First-principles data

compound  case  functional  remark  initial-state O 1s core-level shift (CLS) from the mean O binding energy in the defect-free film [eV]  initial-state oxygen 1s core-electron binding energy minus that of the same atom without the defect [eV]
a-InGaZnO4 obtained at a quenching rate of 270 K ps⁻¹  O atom (bonded to 2 In and 1 Ga; 3.50 Å from the defect) at interstitial H (charge -1; as a hydroxyl; nearest metals Zn at 2.5 Å, In at 2.7 Å, Ga at 2.9 Å, In at 3.0 Å and In at 3.0 Å)  r2SCAN  not checked against measurements; a learned potential made the glass; it may ionize in a larger cell; metals trap two of the electrons, and in HSE06 such forms are almost never as stable as charge +1; without the cell's charged background, about 0.2 eV higher per unit of positive charge; with the core hole its sign may differ  -0.17  -0.16